Calculated properties

Calculations on the gas-phase dissociative ionization e⁻ + SbMe2(NCO) → SbMe2⁺ + NCO + 2 e⁻ with B2GP-PLYP-D3(BJ)//ωB97X-D3(BJ) (remark: not checked against measurements) yield a thermochemical reaction threshold ΔE(0 K) of 11.11 eV.